formula; case; theory; remark; theoretical V d in-gap level position (majority spin, mean) relative to the valence band maximum [eV]; theoretical minimum energy of the spin-majority V d level in the band gap, measured from the valence band maximum [eV]; theoretical highest energy of the majority-spin V d-like gap state above the top of the valence band [eV]; occupancy of the majority-spin in-gap V d level [%]; V-projected weight of the spin-majority V d gap state [%]
Si3Ge (P-4m2) with V on 6.25% of the Ge sites (7.5×10²⁰ cm⁻³); ordered alloy, periodic array of neutral dopants, at the undoped r2SCAN lattice, no spin-orbit coupling; LAK on r2SCAN geometries; not checked against measurements; 0.54; 0.40; 0.63; 0.0; 83